Ti4Cu3 in P6/mmm by r²SCAN => E_form -0.06 eV per atom
ZnSiAs2 in Pna21 by HSE06 => E_form -0.27 eV per atom; vs experiment: ZnSiAs2 (I-42d): formation enthalpy = -92.9 kJ/mol